Calculated properties

Task: estimate the TASK result for As2GaP3Sb4 [Cm] (on the lattice of In4GaP3As2).
Answer: N(E) within ~0.2 eV of E_F 0.183 states/eV per atom

Task: estimate the PBEsol result for BeZn6S7 [R3m].
Answer: atomic volume 18.5 Å3/atom

Task: estimate the HSE12 result for AgHfZr2 [P4/mmm] (+2% biaxial strain in the (110) plane).
Answer: N(E) within ~0.2 eV of E_F 0.466 states/eV per atom and average Fermi velocity 3.577 10⁵ m/s

Q: What does MACE-MPA-0+D3(BJ) (machine-learned potential) give for C38H52N2Se2 [P-1]?
A: The atomic volume is 9.9 Å3/atom.

Task: estimate the HSE06 result for Ga2Se4Te [I4/m] (+2% uniaxial strain along [001], other dimensions held).
Answer: mean nearest-neighbour distance 2.494 Å, shortest bond length from Ga to its first coordination sphere 2.441 Å and distance from Ga to its farthest first-shell neighbor 2.441 Å

Task: estimate the SevenNet-0 (machine-learned potential) result for B2Co9Ge4 [I-42m] (+1.5% uniaxial strain along [001]).
Answer: total energy per atom referenced to zero strain 1.224 meV atom⁻¹ and tension-positive uniaxial stress 2.374 GPa

Q: What does Stillinger-Weber (force field) give for Cd5Hg3S7Se [P3m1] (remark: without LO-TO splitting)?
A: The maximum zone-center phonon frequency (no LO-TO splitting) is 373 cm⁻¹.

Q: What does ωB97X give for Li2RbTe2Tl [P4mm] (on the lattice of CsRbLi2Te2)?
A: The calculated band-gap energy is 5.98 eV.

Task: estimate the r2SCAN+D3(BJ) result for MoSSe3W [P21/m] (at 1.5 GPa).
Answer: atomic volume 19.3 Å3/atom

Task: estimate the PBEsol result for BeCd2HgS4 [I-42m].
Answer: directional harmonic mean hole mass ⟨1/m_h*⟩⁻¹ 0.345 mₑ and median energy of optical excitations 5.299 eV

Q: What does SevenNet-0 (machine-learned potential) give for F6KU [R-3]?
A: The atomic volume is 17.9 Å3/atom.

Task: estimate the PBEsol result for GdGeSiZn2 [P4/nmm].
Answer: volumetric mass density 7.303 g/cm^3, mean nearest-neighbour distance 2.600 Å, unit-cell edge length a 4.010 Å and unit-cell edge length c 11.00 Å